DFT results

SiH2I2 adsorbed on Ni/Si-terminated NiSi(010) (axes b < a < c) was studied in rev-vdW-DF2 (remark: an adsorbate has partly split; some starts fell apart, so it may be short-lived), where its shortest interfacial I–Ni bond, adsorbate I to surface Ni equals 2.67 Å, its nearest-neighbour distance from adsorbate Si to surface Si equals 2.36 Å, its shortest interfacial I–Si bond, adsorbate I to surface Si equals 2.60 Å, its longest I–Si bond in the adsorbed species equals 3.09 Å and its d(Si–H) in the adsorbate equals 1.49 Å.